DFT results

| formula | space group | case | method | remark | result |
|---|---|---|---|---|---|
| LaCoSb2 | P4/nmm | (100) surface, 8.7 Å film | DFT-PBEsol | - | theoretical band gap 0.00 eV |
| Ti2Au2C | R-3m | (11-20) facet, d_slab = 10.6 Å | DFT (LDA) | - | density of states within about 0.2 eV of the Fermi level 0.644 states/eV per atom |
| ordered CdS0.4Se0.6 | R3m | (11-20) facet, d_slab = 4.2 Å | DFT-r2SCAN | - | ionization energy 6.07 eV |
| KMnF2Cl2 | C2/m | neutral F vacancy, 24-atom cell, from the pure elements | DFT-PBEsol | not the ground state | defect formation energy 3.37 eV |
| Cs4Pd2TeSe3 | Pm | - | r²SCAN+D3(BJ) | - | hole mass (harmonic mean over directions) 0.914 m_e |
| MnPt2Cu6 | C2/m | (100) facet, d_slab = 15.8 Å | DFT (LDA) | not the ground state | net moment 0.43 μB/atom |
| CrRu2 | Pnma | - | DFT (LDA) | doubtful: it includes the strain energy of another functional's geometry | energy of formation 0.09 eV/atom |
| NbAgIn2 | P4/mmm | magnesium replacing silver, 1 in every 8 substituted | DFT-PBEsol | - | substitution energy 0.12 eV |